Calculated properties

With r2SCAN+rVV10, we obtain for the reaction Ru(cymene)(chd) → C16H21Ru* + H* (by C-H scission; Ru(cymene)(chd) = (1,3-cyclohexadiene)(p-cymene)ruthenium) on clean C54-TiSi₂(001) surface (simulation cell cross-section 1.57 nm²) (remark: the slab has a lower form) a C-H distance at the transition state (a bond that the reaction breaks) of 1.56 Å, a lower bound on the transition state's imaginary frequency of 638 cm-1 and a zero-point correction to the transition-state energy (relative to the separated reactants) of -0.20 eV. Calculations on the reaction O-MoO2Cl* + H2O → O-MoO2(OH)* + HCl (co-reactant's ligand exchange; following O-H* + MoO2Cl2 → O-MoO2Cl* + HCl; the grafted Mo is bonded to one O and one OH of the surface) on amorphous InGaZnO₄ with an areal OH density of 6.9 groups/nm² (periodic surface cell, 1.16 nm²) with HSE06-D3(BJ)//r2SCAN+rVV10 (remark: not checked against measurements; one patch of a glass that a learned potential made) yield an adsorption energy before reaction (negative if bound) of -1.10 eV, a reaction energy (from the separated reactants to the separated products) of 0.43 eV and a reaction energy (from the separated reactants to the separated products, at the best site found) of 0.26 eV. With transition-state theory on optB88-vdW//r2SCAN+rVV10, we obtain for the reaction Ru(dmbd)(CO)3 → Ru(dmbd)(CO)2* + CO* (Ru(dmbd)(CO)3 = tricarbonyl(2,3-dimethylbutadiene)ruthenium) at a full inhibitor layer of butanal (bound by butanal → C4H7O* + ½ H2; 5.6 per nm²), less one molecule per cell, on bare TiN(100) surface (1.78 nm² supercell, gas pressure 10 Pa) (remark: not checked against measurements; a higher saddle may lie on the way; a spectator ligand has slipped on or left its metal; from a constrained structure, not a true saddle; its electronic state is in doubt; with estimated vibrations) a Arrhenius activation energy of the reaction from the adsorbed state (250 °C) of 2.13 eV, a log10 of the rate constant of the reaction from the adsorbed state in s⁻¹ (250 °C) of -8.7 and a log10 of the forward rate per site in s⁻¹, ignoring the reverse reaction (250 °C) of -16.4. With DFT (r2SCAN), we obtain for Zr-doped wurtzite Zn₀.₆₇Mg₀.₃₃O with Zr on 2.08% of cation sites and charge-compensating vacancies on 2.08% of cation sites (fully relaxed, single Zn₃₀Mg₁₆ZrO₄₈ SQS) (remark: not checked against measurements) an electromechanical coupling kt² of 19.5 %.